amorphous TiO2, reaction Ti-O + NH3 → Ti-NH2 + H-O of one molecule with one Ti-O bond, at one 1.92 Å bond picked for a low transition state, with the attacked Ti bonded to 5 O, and the leaving O to 3 Ti at angles of 105° and 114° to the bond, with the molecule beside it, before it reacts by r2SCAN+rVV10 (remark: a learned potential made the glass; other bonds change too) => net Bader charge of the titanium atom under attack 2.28 e, leaving O Bader charge -1.20 e, Bader charge on the N atom of the molecule -1.29 e, atoms-in-molecules (AIM) net charge of the transferred hydrogen 0.49 e